Calculated properties

r2SCAN gives a Ga atom (bonded to 4 O; 3.39 Å from the defect) at an O vacancy holding one H (charge +1; as H on metal; the missing O was bonded to 1 Ga and 3 Zn; nearest metals Ga at 1.8 Å, Zn at 2.1 Å, Zn at 2.4 Å, Zn at 2.5 Å and In at 3.2 Å) in amorphous multicomponent oxide with In, Ga and Zn cations in a mole ratio of 3:2:1 (remark: not checked against measurements; a learned potential made the glass; without the cell's charged background, about 0.2 eV higher per unit of positive charge; with the core hole its sign may differ) an initial-state Ga 1s binding-energy shift (relative to its element's mean in the defect-free film) of -0.18 eV and an initial-state Ga 1s binding-energy shift (relative to the same atom without the defect) of 0.10 eV.
transition-state theory on PBEsol gives an Au adatom on Ir(110) (remark: the same calculation in r2SCAN+rVV10 missed its lab check on barriers; the prefactor is assumed, and may be tenfold off) a rate per path of exchange with a surface atom (25 °C) of 7.1e-12 s⁻¹, a rate per path of exchange with a surface atom (100 °C) of 3.6e-07 s⁻¹, a rate per path of exchange with a surface atom (250 °C) of 0.082 s⁻¹ and a rate per path of exchange with a surface atom (400 °C) of 77 s⁻¹.
HSE06 + transition-state theory with r2SCAN prefactors gives H interstitial in an amorphous In-Zn mixed oxide (In:Zn = 1:5 by moles of metal) (model 1 (150 atoms/cell)) (remark: a learned potential made the glass; the activation energy is too high, to judge by measurements) a log10 of the diffusivity's Arrhenius prefactor in cm²/s (charge +1, 100 to 400 °C) of -0.8.
DD-r2SCAN predicts that rhenium incorporated on the magnesium sublattice in B1 magnesia (net magnetization 2 μB (q = +1), 1 μB (q = 0)) has a transition level above valence band (+1/0) of 5.78 eV and a transition level below conduction band (+1/0) of 2.84 eV.
r2SCAN with a full core hole predicts that an O atom (neighbours Zn at 2.11 Å (which has 5 O), In at 2.11 Å (5 O), Zn at 2.12 Å (5 O), In at 2.21 Å (6 O)) in amorphous multicomponent oxide with In, Ga and Zn cations in a mole ratio of 5:1:3 (pristine structure from quench run 5, 1 eV line broadening, absolute energy scale set by the measured peak of ZnO) (remark: such values missed their lab check; a learned potential made the glass) has an onset of the O K-edge absorption (where the cross-section reaches 0.25 Mb) of 531.23 eV, a centroid of the O K-edge absorption (over 528 to 548 eV) of 538.25 eV, a peak energy of the O K-edge absorption (1st of 3 peaks) of 534.2 eV, a peak energy of the O K-edge absorption (2nd of 3 peaks) of 537.8 eV and a peak energy of the O K-edge absorption (3rd of 3 peaks) of 546.8 eV.
r2SCAN+rVV10//rev-vdW-DF2 gives the reaction Rh(hfac)(CO)2* → Rh(CO)2* + hfac* on Rh(111) precovered with 5.7 CO per nm² (1.57 nm² cell, hfac: hexafluoroacetylacetonate) (remark: the same calculation in rev-vdW-DF2 missed its lab check on clean surfaces' barriers; the barrier may be too high, as the path starts above the reactants' lowest state; the slab's lower magnetic state isn't used) an activation barrier from the adsorbed reactant of 0.88 eV, an energy of the transition state relative to the gas-phase reactant of -2.64 eV and an energy of the transition state less that on the clean surface, both relative to the gas of 0.73 eV.
r2SCAN+rVV10 gives wurtzite Al0.75Sc0.25N with Mg on 8.33% of the cation sites and Zr on 8.33% of the cation sites (stress-free, one quasi-random Al28Sc12Zr4Mg4N48 cell, uniform polarization reversal through the layered hexagonal structure) a volume per cation site (at the transition state) of 22.60 Å³, a c/a ratio (at the transition state) of 1.289 and a calculated band gap (at the transition state) of 1.82 eV.
r2SCAN predicts that tantalum at an interstitial site in zincblende gallium(III) arsenide (net magnetization 2 μB (q = +1), 1 μB (q = 0)) (remark: one charge would lose its carrier to a band) has a mass-weighted displacement ΔQ between the charge states (+1/0) of 3.41 amu^½ Å and a largest displacement of an atom between the charge states (+1/0) of 0.15 Å.